2H-MoTe2, gold at an interstitial site (Au_i) by DD-RSH-CAM (remark: a lower state may be missing; a charge may not be stable; this method missed its lab check on levels) => zero phonon line (hole capture at charge 0) 0.89 eV, relaxation energy (hole capture at charge 0) 0.15 eV, emission peak if radiative (hole capture at charge 0) 0.74 eV, emission width at 300 K (hole capture at charge 0) 0.21 eV
diamond(111), with one H on each top C atom, after replacing 18.3 H per nm² by F, A = 0.88 nm² per surface cell by r2SCAN+rVV10 (remark: from a provisional projection) => mean ICOHP of the intact back bonds to C before the modification (surface C bonded to 1 F of the added atoms) -10.78 eV, mean ICOHP of the intact back bonds to C after the modification (surface C bonded to 1 F of the added atoms) -10.77 eV
gaseous Mo(OAc)2, name: bis(acetato)molybdenum by binary-encounter-Bethe (BEB) theory on G0W0 levels//ωB97X-D3(BJ) (remark: not checked against measurements) => total electron-impact ionization cross section at 10 eV 0.471 Å², total electron-impact ionization cross section at 12 eV 1.20 Å², total electron-impact ionization cross section at 15 eV 3.13 Å², total electron-impact ionization cross section at 20 eV 7.38 Å², total electron-impact ionization cross section at 30 eV 13.8 Å², total electron-impact ionization cross section at 50 eV 19.6 Å²
HfZrO4 [Pc, #7], silicon–nitrogen complex (Si_Hf–N_O), polar orthorhombic phase, Hf and Zr in alternate (001) planes, charge +3, at a 3-fold site of O, C1 symmetry, local vibrational mode: the highest of 2 by DFT-r2SCAN (remark: its lab check passed, but had no case like this) => isotope shift of the harmonic wavenumber (¹⁵N in place of ¹⁴N at the defect's N) -19.9 cm-1, isotope shift of the harmonic wavenumber (³⁰Si in place of ²⁸Si at the defect's Si) -1.8 cm-1
bare (0001)-oriented ruthenium surface, C atom (in C7H9; bonded to 3 H and C) of the adsorbed product of the step Ru(EtCp)2 → Ru(EtCp)* + EtCp*, coverage 0.99 × 10¹⁴ cm⁻² by r2SCAN+rVV10 (remark: the product may have lower forms) => shortest bond length C-H 1.09 Å, longest bond length C-H 1.10 Å, bond length C-C 1.52 Å, height above the adsorbate-free surface's top heavy atom 3.3 Å
protonolysis reaction HfH2I2(g) + H2(g) → HfH3I(g) + HI(g) by ωB97X-D3(BJ) => reaction entropy at 298 K and 1 bar 23.9 J/(mol K), zero-point contribution to the reaction enthalpy 0.5 kJ/mol
Si, gold–aluminum complex (Au_Si–Al_Si), charge 0, spin 1, about C3v symmetry, nucleus: Au with 3 Si at 2.42 Å and 1 Al at 2.56 Å, part of the defect and with the most spin by DFT-HSE06 (remark: transition-metal guests' couplings missed their lab check; the ground state is unsure; the orbital term is left out, and may be large) => principal ¹⁹⁷Au hyperfine value (smallest in size) -36.0 MHz, principal ¹⁹⁷Au hyperfine value (middle in size) -36.0 MHz, principal ¹⁹⁷Au hyperfine value (largest in size) -67.2 MHz, core-polarization part of the isotropic ¹⁹⁷Au hyperfine coupling -2.56 MHz
pristine (001) facet of monoclinic-phase HfO2, ordered monolayer of the thiol C6HF5S (R-SH → RS* + H*, R = pentafluorophenyl, H* on a surface anion), 2.53 × 10¹⁴ molecules/cm², 2 per cell by r2SCAN+rVV10 on rev-vdW-DF2 geometries (remark: not checked against measurements; the surface may rebuild to a lower form; includes a rearrangement of the surface) => reaction energy per molecule (from the uncoated surface and the gas, negative if favourable) -2.29 eV
adsorbed Al(C2H5)3 splitting into adsorbed Al(C2H5)2 and adsorbed C2H5 on the Al-terminated (110) facet of Al3Ta, precovered with 7.2 CH3 nm⁻², lateral cell area: 1.4 nm² by harmonic transition-state theory on r2SCAN+rVV10//rev-vdW-DF2 (remark: the same calculation in rev-vdW-DF2 missed its lab check on clean surfaces' barriers; the layer has a lower arrangement that the search missed; only an estimate, as no saddle converged; may be too fast, as any rise to the separated fragments isn't counted) => log10 of the reaction probability per collision from the gas (300 °C, if the layer doesn't block it) -15.7
hydroxylated monoclinic ZrO2(-111), with 4.5 bridging OH per nm², surface Zr atom (bonded to 6 O, and to C of the adsorbate; 1.2 Å below the adsorbate-free surface's top heavy atom) beside intact adsorbed MgCp2, coverage 0.75 per nm² by r2SCAN on r2SCAN+rVV10 geometries (remark: partly dissociated, with a bond stretched by over 18%; a bond of the surface opens) => Bader charge of Zr (ground state) 2.63 e
a-InGaZnO (In:Ga:Zn = 2:1:3), In atom (bonded to 4 O; 3.23 Å from the defect) at an O vacancy (charge 0; the missing O was bonded to 3 In and 1 Zn; nearest metals In at 1.7 Å, Zn at 1.9 Å, In at 2.5 Å, In at 2.6 Å and In at 3.2 Å) by DFT-r2SCAN (remark: not checked against measurements; a learned potential made the glass; includes a lasting rearrangement of the glass; with the core hole its sign may differ) => initial-state In 1s binding-energy shift (relative to its element's mean in the defect-free film) 0.36 eV, initial-state In 1s binding-energy shift (relative to the same atom without the defect) -0.17 eV
elementary step CH3NC(CH3)NCH2* + * → CH3NC(CH3)NCH* + H* on NiAl(100) with Al termination by optB88-vdW//rev-vdW-DF2 (remark: not checked against measurements) => reaction energy (each species adsorbed separately) 0.42 eV
4-layer stack of GaS in AbbA CaaC AccA CbbC stacking, stacking listed bottom to top, anions in uppercase by rev-vdW-DF2 (remark: not checked against measurements) => lattice constant (fixed at the lone layer's) 3.600 Å, electrostatic potential step (vacuum above minus below) 0.0 mV, out-of-plane 2D polarization (positive upward) 0.000 pC/m
hexagonal La2O3, clean (0001) surface, ordered monolayer of the phosphonic acid C18H39O3P (R-PO(OH)2 → RPO3H* + H*, R = octadecyl, H* on a surface anion), 2.99 × 10¹⁴ molecules/cm², 2 per cell by optB88-vdW on rev-vdW-DF2 geometries (remark: not checked against measurements; protons moved, so the layer isn't quite the equation's product; includes a rearrangement of the surface) => reaction energy per molecule (from the uncoated surface and the gas, negative if favourable) -5.70 eV
GaAs, tungsten replacing gallium (W_Ga), charge +1, spin 1, about Td symmetry, nucleus: Ga with 4 As at 2.45 to 2.49 Å, 4.04 Å from the atom with the most spin, mean of 12 alike by PBEsol on HSE06 geometries => net spin on the atom (in its Voronoi cell) 0.024 electrons
alpha-Al2O3 [R-3c], C on Al's site next to Cl on O's site, charge +1, C1 symmetry, local vibrational mode: the 2nd highest of 3 by DFT-r2SCAN (remark: its lab check passed, but had no case like this) => isotope shift of the harmonic wavenumber (¹³C in place of ¹²C at the defect's C) -24.7 cm-1